Computed values

| Crystal | Space group | Case | Theory | Remark | Result |
|---|---|---|---|---|---|
| monoclinic InGaZnO$_4$ | P2/m | vacancy-tungsten pair (VZn–WIn), Ga and Zn ordered in rows, charge 0, spin 1/2, on the In site with 6 O at a mean 2.19 Å, about C1 symmetry, nucleus: In with 6 O at 2.15 to 2.22 Å, 3.32 Å from the atom with the most spin | HSE06 | sensitive to the k-mesh; rough, as it's sensitive to the k-mesh; the isotropic part lacks core polarization | isotropic hyperfine coupling constant a$_{iso}$ for ¹¹⁵In 193 MHz; anisotropic ¹¹⁵In hyperfine interaction constant b (A∥ = a + 2b) 2.72 MHz |
| SiCl4 adsorbed on Si-terminated TaSi2(10-12) precovered with 6.5 CH3 per nm² | - | 1.53 nm² cell | RPBE//rev-vdW-DF2 | the same calculation in rev-vdW-DF2 missed its lab check on clean surfaces; the surface itself rearranges | surface binding energy of the adsorbate, E$_b$ (negative if bound) 0.22 eV; ΔΔE_ads vs. clean surface (positive = weaker binding) -0.01 eV |
| dissociation of adsorbed BHI$_2$ into adsorbed BHI and I on Mo(110) | - | - | harmonic transition-state theory on RPBE//rev-vdW-DF2 | no saddle, as the path falls straight to the products; further bonds break past the saddle | log10 of the rate constant of the forward reaction in s⁻¹ at 200 °C 11.5; log10 of the rate constant of the forward reaction in s⁻¹ at 300 °C 11.6; log10 of the rate constant of the forward reaction in s⁻¹ at 400 °C 11.8; log10 k$_b$ (s⁻¹ per site, unit coverages) at 300 °C -16.2; log10 of the reactive sticking coefficient at 300 °C -2.7 |
| (111)-oriented TiN with one NH on every N site of the next growth layer | - | Cl atom (bonded to Al; accepting 2 H bonds from N; one of 3 alike) of intact adsorbed AlCl3, adsorption density 1.08 nm⁻² | r2SCAN ΔSCF on r2SCAN+rVV10 geometries | its lab check passed, but had no case like this; an idealized termination; a bond of the surface opens | Cl 2p3/2 core-level binding energy relative to E$_F$ (calibrated against one experimental peak) 199.19 eV |
| otherwise H-terminated diamond (110) surface | - | reaction B(CH3)3(g) → B(CH3)2* + CH3* (dissociative adsorption) at two bonded surface atoms (bare C and bare C), A = 1.07 nm² per surface cell | transition-state theory on rev-vdW-DF2//r2SCAN+rVV10 | r2SCAN+rVV10 missed its lab check on barriers; a higher saddle may lie on the way | log10 of the rate coefficient in s⁻¹ for crossing the barrier out of the adsorbed state at 700 °C 6.1; log10 of the rate coefficient in s⁻¹ for crossing the barrier out of the adsorbed state at 900 °C 7.2; log10 of the rate coefficient in s⁻¹ for crossing the barrier out of the adsorbed state at 1100 °C 7.9 |
| hexagonal V$_2$AlC | P6$_3$/mmc | interstitial manganese diffusion | r2SCAN | not checked against measurements | in-plane migration barrier, (001) plane 0.20 eV; upper-bound activation energy for migration in three dimensions 4.48 eV; formation energy of the highest transition state for Mn migration, referenced to bulk Mn 3.70 eV |
| CF2 adsorbed on bare tetragonal SrTiO3(001), TiO2-ended | - | coverage 0.83 per nm², reacted: split into CF (on O and Ti) and F (on Sr and Ti), 1 C-F bond opened | r2SCAN+rVV10 | not checked against measurements; the real surface's reconstruction is left out; other products may be lower | reaction energy for chemisorption from the gas, with reaction at the surface (negative = exothermic) -3.61 eV |
| a-InGaZnO (In:Ga:Zn = 10:1:1) | - | Ga atom (with a share of the trapped electrons; neighbours O at 1.89, 1.94, 1.98 and 2.06 Å; nearest metal In at 2.71 Å; 2.72 Å from the defect) at an O vacancy holding one H (charge -1; as H on metal; the missing O was bonded to 4 In; nearest metals In at 2.0 Å, In at 2.5 Å, In at 2.5 Å, Ga at 2.7 Å and In at 3.2 Å) | r2SCAN | such values missed their lab check; a learned potential made the glass; it may ionize in a larger cell; metals trap two of the electrons, and in HSE06 such forms are almost never as stable as charge +1; includes a lasting rearrangement of the glass | ⁷¹Ga C_Q 15.3 MHz; η$_Q$ 0.36 |
| gaseous NiH(dmap) | - | name: (1-dimethylamino-2-propoxo)hydridonickel | G0W0@ωB97X-D3(BJ)//ωB97X-D3(BJ) | not checked against measurements | BE of occupied level 19 (levels counted from the highest, degeneracies grouped) 13.3 eV; BE of occupied level 20 (levels counted from the highest, degeneracies grouped) 13.3 eV; BE of occupied level 21 (levels counted from the highest, degeneracies grouped) 13.4 eV; BE of occupied level 22 (levels counted from the highest, degeneracies grouped) 13.6 eV; BE of occupied level 23 (levels counted from the highest, degeneracies grouped) 13.9 eV; BE of occupied level 24 (levels counted from the highest, degeneracies grouped) 13.9 eV |
| dissociation of adsorbed CH$_3$C(CH$_3$)OH into adsorbed CH$_3$C(CH$_2$)OH and H on Pt(111) | - | - | RPBE//rev-vdW-DF2 | not checked against measurements | reaction energy for separately adsorbed reactants and products -0.07 eV |
| yttrium-doped Hf$_{0.75}$Zr$_{0.25}$O$_2$, antipolar orthorhombic phase (Pbca), 12.5% of cation sites doped, 3.12% of oxygen sites vacant as compensation | - | σ = 0, single SQS configuration, Hf$_{21}$Zr$_7$Y$_4$O$_{62}$ | r2SCAN+rVV10 | not checked against measurements | ΔE relative to the polar Pca2_1 phase -3.2 meV per formula unit |
| a free-standing (110) film of 6 cation layers cut from rutile (P42/mnm) TiO2 | - | 2×1 cell, bare, doped with 1 Si for Ti per 38 Å² cell, dopants in the outermost cation layer | LDA on r2SCAN+rVV10 geometries | not checked against measurements | solution energy (taking up α-cristobalite and giving off rutile TiO2) 0.766 eV per Si; ΔE$_{vac}$(doped) − ΔE$_{vac}$(undoped) with ΔE$_{vac}$ taken as dopant-side face minus far face 0.09 eV |
| Ru(0001) slab with an ordered (2×2) overlayer of O adatoms in threefold hcp positions (¼ monolayer) | - | C atom (in C2H6N; bonded to 3 H and N; C-N 1.47 Å) of the adsorbed product of the step Ti(NMe2)4 → Ti(NMe2)3* + NMe2*, adsorption density 0.99 nm⁻² | RPBE ΔSCF on r2SCAN+rVV10 geometries | not checked against measurements; the product may have lower forms | core-level C 1s binding-energy shift (relative to C bonded to 3 H and N in gaseous Ti(NMe2)4, a mean over 8 such atoms, after adding the adsorbate-free surface's work function) -0.46 eV |
| hydroxylated ($\bar{1}$11) face of monoclinic-phase ZrO$_2$ bearing 4.5 bridging OH groups per square nanometer | - | Hf atom (bonded to 6 C and 2 Cl, and to 2 O of the surface) of intact adsorbed HfCp2Cl2, adsorption density 0.75 nm⁻² | r2SCAN+rVV10 | partly dissociated, with a bond stretched by over 18%; at best metastable, as a reacted form is lower; a bond of the surface opens | vertical position with respect to the top non-H surface atom prior to adsorption 1.6 Å |
| a Ga vacancy near the interface of SiO2 on the polar faces of GaN | - | 3.3 Å into the GaN from interface 1, the Ga face, (0001), of GaN against SiO2, at a site bonded to 4 N | TASK | one site in one model; a metastable level in HSE06; the defect moves or rebonds away from this site; a broken-symmetry spin state; the same calculation in HSE06 missed its lab check | +2/+1 trap level above the GaN valence band edge 0.10 eV |
| alpha-Ge | - | carbon-arsenic pair (CGe–AsGe), spin magnetic moments of 1 and 0 μB in charge states 0 and -1, respectively | r2SCAN | the pair isn't bound at some charges; such barriers missed their lab check, and real ones can be far lower | electron capture barrier E$_b$ (classical, CCD, initial charge state q = 0) 0.01 eV; activation barrier for capture of an electron at charge 0, Marcus model 0.01 eV; Marcus barrier height for hole trapping at the defect with charge -1 0.26 eV |
| gas-phase reaction Hf(CH3O)(MeCp)2(CH3) + cyclo[NHSiH2NHSiH2] → Hf(NHSiH2NHSiH2(cyclo[C(CH3)CHCHCHCH]))(CH3O)(MeCp)(CH3) | - | second reactant: a molecular model of a silazane ring of two Si; surface modeled: silicon nitride | transition-state theory with Eckart tunneling on ωB97M-V//ωB97X-D3(BJ) | not checked against measurements; another of the model's groups binds in the highest saddle, which may lie too low; a structure keeps a stray imaginary mode; part of the path wasn't followed, so the barrier may be higher | log10(k$_∞$/k$_{coll}$) at 100 °C -19.8; log10(k$_∞$/k$_{coll}$) at 200 °C -17.1; log10(k$_∞$/k$_{coll}$) at 300 °C -15.3; log10(k$_∞$/k$_{coll}$) at 400 °C -14.1 |
| ZrSiO4 | I41/amd | interstitial Co | r2SCAN with HSE06 band edges | a lower state may be missing; a further charge may be stable | highest stable defect charge state 3 e |
| TiAlN2 | I41/amd | Ga migration by the vacancy mechanism, an ordered alloy, on N's site, paired with a vacancy of N | optB86b-vdW on r2SCAN geometries | the same calculation in r2SCAN missed its lab check; diffusion in real samples may be far faster | activation energy of diffusion with equilibrium vacancies, referenced to N$_2$ 6.61 eV |
| reaction AlH(CH$_3$)$_2$* → AlH(CH$_3$)* + CH$_3$* on Al/Ni-terminated NiAl(110) precovered with 3.7 (Cp) per nm² | - | in-plane cell area 1.64 nm² | optB88-vdW//rev-vdW-DF2 | the same calculation in rev-vdW-DF2 missed its lab check on clean surfaces' barriers; the layer rearranges into a higher form than its reference, and a lower one may exist; the barrier may be far too high, as the path may not begin at the reactant's lowest pose | reaction barrier measured from the adsorbed reactant 0.69 eV |
| Cl diffusion along the Σ27 (115)[1-10] symmetric tilt grain boundary in fcc Cu | - | - | PBEsol | the same calculation in r2SCAN missed its lab check | relative energy of substitutional Cl, referenced to the most stable Cl state there 0.00 eV; energy of the Cl_Cu–v_Cu pair above the most favourable Cl configuration there 0.40 eV; energy of the Cl interstitial/interstitialcy relative to the lowest-energy Cl configuration there 0.68 eV |
| HfZrO$_4$ | Pc | tantalum-gallium pair (TaHf–GaHf), polar orthorhombic phase, Hf and Zr in alternate (001) planes, charge 0, atom: Ta with 7 O at 1.93 to 2.24 Å, part of the defect | r2SCAN ΔSCF | such values missed their lab check, which had only other elements; the frozen core may make Ta's shifts 10 to 20% too large | Ta 4f XPS chemical shift vs. Ta on the Hf site (q = +1) -0.32 eV; Ta 4f BE shift due to initial-state effects, relative to the Ta-on-Hf defect at q = +1 -0.34 eV; Ta 4f XPS shift due to final-state effects (referenced to tantalum substituting for hafnium in the +1 charge state) 0.02 eV |
| aqueous Ti-O scission with HCl as the etching species (TiF$_3$-OTi(OH)$_3$ cluster for TiO$_2$) | - | microsolvated by 3 additional H2O, c(preassociated etchant) = 1 mol/L, entering ligand first adds to the metal center | LC-ωPBE-D3(BJ)/SMD//B3LYP-D4 | this method missed its lab check; a structure keeps a stray imaginary mode; includes the metal's uptake of water; the metal may hold too few waters; forms with a further bridge, which can be much lower, were left out | relative free energy of the bond-intact second intermediate bearing a new non-aqua ligand on the metal (25 °C, sum of isolated reactants set to zero) -23.5 kJ mol⁻¹ |
| one F atom on free-standing monolayer h-BN, six-atom hole of one ring | - | - | RPBE-D3(0) on r2SCAN+rVV10 geometries | r2SCAN+rVV10 missed the one such barrier measured; the top is no saddle, but the path's highest minimum; only between two bound sites, not for getting free; leaving the opening costs more; partly strain, at r2SCAN+rVV10's lattice constant | penetration barrier through the sheet from the landing site 0.00 eV |
| a-InGaZnO (In:Ga:Zn = 4:2:3) | - | O atom (bonded to 1 In, 1 Ga and 2 Zn; 2.97 Å from the defect) at an O vacancy (charge 0; the missing O was bonded to 1 In, 1 Ga and 1 Zn; nearest metals Ga at 1.7 Å, Zn at 1.9 Å, In at 2.4 Å, Zn at 3.0 Å and Zn at 3.5 Å) | r2SCAN | such values missed their lab check; a learned potential made the glass | ¹⁷O NMR quadrupolar coupling parameter C_Q 2.84 MHz; η$_Q$ 0.21 |
| a Si dangling bond (backed by two Ge and one O) near the interface of HfO2/SiO2 on Si0.75Ge0.25(001) strained to Si | - | 0.4 Å into the Si0.75Ge0.25 from interface 4, the lower (001) face of Si0.75Ge0.25 against SiO2, total charge 0, reaction: Si-H + H2S → Si-SH + H2 | HISS + transition-state theory with a kT/h prefactor | one path at one site in one model; more than one step, with one saddle converged; not checked against measurements | log10(k$_f$/s⁻¹) with zero-point energy correction at 125 °C -7.8; log10(k$_f$/s⁻¹) with zero-point energy correction at 400 °C 0.9 |
| Ta4N5 | I4/m | Zr migration by the interstitial mechanism | r2SCAN | not checked against measurements | 3D migration barrier 5.36 eV; formation energy of the highest transition state for Zr migration, referenced to bulk Zr 4.64 eV |
| amorphous In-Ga-Zn oxide (In:Ga:Zn = 5:1:3) | - | O atom (neighbours Ga at 1.88 Å (which has 5 O), Zn at 1.94 Å (5 O), Zn at 2.03 Å (4 O), In at 2.31 Å (6 O); 2.54 Å from the defect) at interstitial H (charge -1; as H on metal; nearest metals Zn at 1.7 Å, Zn at 1.9 Å, In at 2.3 Å, Ga at 2.4 Å and Zn at 3.1 Å) | r2SCAN ΔSCF | not checked against measurements; a learned potential made the glass; usually not the lowest form at this charge; without the cell's charged background, about 0.2 eV higher per unit of positive charge | ΔBE(O 1s) relative to the O mean in the defect-free film -0.28 eV |
| added La atom in a-Ti$_{38}$B$_{25}$N$_{37}$ | - | relaxation started from the biggest holes in the network, averaged over sites | PBEsol on r2SCAN geometries | not checked against measurements; a learned potential made the glass | solution energy with respect to elemental bulk La -0.52 eV |
| gaseous CH2ClBr | - | name: bromochloromethane | binary-encounter-Bethe (BEB) theory on G0W0 levels//ωB97X-D3(BJ) | not checked against measurements | 12 eV total electron ionisation (EI) cross-section 0.319 Å²; 15 eV total electron ionisation (EI) cross-section 1.75 Å²; 20 eV total electron ionisation (EI) cross-section 4.23 Å²; 30 eV total electron ionisation (EI) cross-section 7.55 Å²; 50 eV total electron ionisation (EI) cross-section 10.0 Å²; 70 eV total electron ionisation (EI) cross-section 10.4 Å² |
| amorphous InZnO_x (In/Zn = 5/1) | - | O atom (bonded to 2 In and 2 Zn; 3.63 Å from the defect) at interstitial H (charge +1; as a hydroxyl; nearest metals In at 2.6 Å, In at 2.7 Å, In at 2.8 Å, In at 2.9 Å and In at 3.1 Å) | r2SCAN | not checked against measurements; a learned potential made the glass; without the cell's charged background, about 0.2 eV higher per unit of positive charge; with the core hole its sign may differ | O 1s BE shift (initial state only) vs. mean O BE of the defect-free film 0.46 eV; initial-state chemical shift of the O 1s XPS binding energy from the same atom's defect-free value 0.13 eV |
| F dopant at the O site of amorphous In-Zn-O with cation ratio In:Zn = 1:3 | - | - | DD-PBE0 | a learned potential made the glass; not checked against measurements; the sites that gave a value needn't be typical | standard deviation over sites of the reaction energy for filling the O vacancy from ½F$_2$ (charge 0 when empty, +1 when filled, Fermi level at the CBM) 0.31 eV |